Computed values

1. Cu₂CoSc₂ (I4/mmm, tetragonal): r2SCAN Co quadrupolar coupling constant CQ (absolute value) 3.81 MHz, Co NQR frequency ν_NQR (highest line) 0.817 MHz, principal component of the electric field gradient at the copper site -0.10 ×10²¹ V/m², EFG asymmetry parameter η at the Cu site 0.00, Cu quadrupolar coupling constant CQ (absolute value) 0.519 MHz, Cu NQR frequency ν_NQR (highest line) 0.260 MHz
2. Mg3InSn2 (Cmmm): r2SCAN formation energy per atom -0.10 eV per atom